We ran PBEsol on rescaled r²SCAN geometries on a free-standing 1.17 nm thick (10-10) film of Ru (space group P63/mmc) (10 atomic layers, both faces Ru-terminated and cut 0.78 Å above the next layer) (remark: this method missed its lab check on elements' work functions) and found that its work function Φ is 4.91 eV.